First-principles data

Ti3In in Pmmn, (100) surface, 11.8 Å film
functional: MACE-MPA-0 (machine-learned potential)
surface energy γ: 1.48 J m-2